Calculations on tetragonal B$_{2}$MoV in I4$_{1}$md, tetragonal with MACE-MPA-0 (machine-learned potential) yield a minimum optical phonon frequency ω$_{min}$ at the Γ point (imaginary modes negative) of 133.8 1/cm. Calculations on tetragonal AgNi in P4/mmm, tetragonal with DFT (PBE) yield a minimum optical phonon frequency ω$_{min}$ at the Γ point (imaginary modes negative) of 157.2 1/cm. With PET-OMat-S (machine-learned potential), we obtain for orthorhombic Si$_{8}$TaW$_{3}$ in Immm, orthorhombic a minimum optical phonon frequency ω$_{min}$ at the Γ point (imaginary modes negative) of 142.5 1/cm. With DFT (PBE), we obtain for tetragonal Li$_{2}$O$_{6}$PTa in P4/m, tetragonal (P = 8 GPa) a minimum optical phonon frequency ω$_{min}$ at the Γ point (imaginary modes negative) of -501.7 1/cm. Calculations on trigonal ordered ZnSe$_{0.5}$Te$_{0.5}$ in P3m1, trigonal with DFT (PBEsol) yield a minimum optical phonon frequency ω$_{min}$ at the Γ point (imaginary modes negative) of 41.64 1/cm. With DFT (PBE), we obtain for MoAg in Cmmm (+2% biaxial strain in the (100) plane, other dimensions held) a minimum optical phonon frequency ω$_{min}$ at the Γ point (imaginary modes negative) of 69.37 1/cm. With PET-OMAD-S (machine-learned potential), we obtain for orthorhombic O$_{3}$Se$_{3}$W$_{2}$ in Cmmm, orthorhombic a minimum optical phonon frequency ω$_{min}$ at the Γ point (imaginary modes negative) of -29.21 1/cm. With GFN1-xTB (tight binding), we obtain for PbSi7C8 in P3m1 (at 5 GPa) a minimum optical phonon frequency ω$_{min}$ at the Γ point (imaginary modes negative) of 59.38 1/cm. With DFT (PBEsol), we obtain for orthorhombic ordered Sn$_{0.5}$Ge$_{0.5}$Se$_{0.5}$Te$_{0.5}$ in Pmm2, orthorhombic a minimum optical phonon frequency ω$_{min}$ at the Γ point (imaginary modes negative) of 29.20 1/cm. With GFN1-xTB (tight binding), we obtain for B6N5P in P-62m a minimum optical phonon frequency ω$_{min}$ at the Γ point (imaginary modes negative) of -231.0 1/cm. With SevenNet-0 (machine-learned potential), we obtain for tetragonal NbO$_{6}$SnSr$_{2}$ in P4/mmm, tetragonal a minimum optical phonon frequency ω$_{min}$ at the Γ point (imaginary modes negative) of 36.72 1/cm. With MACE-MPA-0+D3(BJ) (machine-learned potential), we obtain for CaMgPI in R3m a minimum optical phonon frequency ω$_{min}$ at the Γ point (imaginary modes negative) of 75.89 1/cm.